Simulation summary

With DFT-r2SCAN, we obtain for tetragonal Ba3InO5 (I4/mcm, No. 140) a formation energy of -2.30 eV atom⁻¹.

With DFT (LDA), we obtain for hexagonal Sc3Cu3SiGe2 (P-62m, No. 189) a formation energy of -0.75 eV atom⁻¹.

Calculations on orthorhombic Sn5Ge2Pb3 (Imm2, No. 44) with DFT-HSE06 yield a formation energy of 0.15 eV atom⁻¹.

Calculations on NaBiS2 (I41/amd) with DFT-PBEsol yield a formation energy of -0.77 eV atom⁻¹.

Calculations on orthorhombic ordered PrMn2Si1.5Ge0.5 (Amm2, No. 38) with DFT-PBEsol (remark: doubtful) yield a formation energy of -0.56 eV atom⁻¹.

Calculations on monoclinic ordered VSe1.25S0.75 (Cm, No. 8) with rev-vdW-DF2 (remark: doubtful: it includes the strain energy of another functional's geometry) yield a formation energy of -0.82 eV atom⁻¹.

With DFT-PBEsol, we obtain for orthorhombic Nb2S5 (Fdd2, No. 43) a formation energy of -0.63 eV atom⁻¹.

With DFT-PBEsol, we obtain for monoclinic ordered CdSe0.25S0.5Te0.25 (Cm, No. 8) a formation energy of -0.53 eV atom⁻¹.